compound & case & theory & remark & result \\
\hline
clean (110) surface of molybdenum & tricarbonyl(cycloheptatriene)molybdenum adsorbed on a full inhibitor layer of trimethoxy(propyl)silane (bound by Si(nPr)(OMe)3 → SiC5H13O2* + CH2O* + ½ H2; 2.0 per nm²), lateral cell area: 1.54 nm² & r2SCAN+rVV10 & it binds more strongly between the inhibitors & nearest molecule-to-inhibitor H-H distance 2.08 angstrom; z-position of the precursor Mo relative to the top heavy atom of the undisturbed layer 1.6 angstrom; net Bader charge on the adsorbed molecule -0.03 e \\
clean (0001) surface of ruthenium & tetrakis(dimethylamido)titanium adsorbed on a full inhibitor layer of acetic acid (bound by AcOH → C2H3O2* + ½ H2; 7.6 per nm²), lateral cell area: 1.57 nm² & r2SCAN+rVV10 & - & nearest molecule-to-inhibitor H-H distance 2.24 angstrom; z-position of the precursor Ti relative to the top heavy atom of the undisturbed layer 4.1 angstrom; net Bader charge on the adsorbed molecule 0.01 e \\